Computed values

DFT-HSE06 gives Mg2GdCu (I4/mmm) a bulk modulus of 46 GPa.
PET-OMat-S (machine-learned potential) predicts that AlCu2Sc2 (Immm) has a shear modulus (Hill average) of 32.25 GPa, a Young's modulus (Hill average) of 86.49 GPa, a Poisson's ratio (Hill average) of 0.341, a longitudinal speed of sound in a polycrystal of 5.336 km/s, a transverse speed of sound in a polycrystal of 2.623 km/s and an elastic Debye temperature of 339.1 K.
DFT-HSE06 predicts that Al3CoHf2 (P63/mmc) (remark: doubtful) has an elastic constant C44 of 99.19 GPa, a Poisson's ratio (Hill average) of 0.183, a longitudinal speed of sound in a polycrystal of 5.573 km/s, a transverse speed of sound in a polycrystal of 3.471 km/s and an elastic Debye temperature of 446.5 K.
PBEsol+DMFT predicts that Nb2InO6 (C2/m) (at 16 GPa) has a largest lasting moment of a d shell in the paramagnet of 0.252 μB, a largest instantaneous moment of a d shell of 1.410 μB and a mass enhancement of the quasiparticles of 1.270.
DFT-PBEsol predicts that FeMnNi4Pd2 (P4/mmm) has a volume of 11.9 Å³ per atom.
PBEsol+SOC gives GaInY2 (P4/mmm) (remark: doubtful) a density of states within about 0.2 eV of the Fermi level of 0.553 states/eV per atom.
DFT-r2SCAN predicts that BaAg2AlSe4 (I-42m) has a density of states within about 0.2 eV of the Fermi level of 0.376 states/eV per atom.
MACE-MPA-0 (machine-learned potential) predicts that AlInMgO6Sn (R3) has a volume of 11.3 Å³ per atom.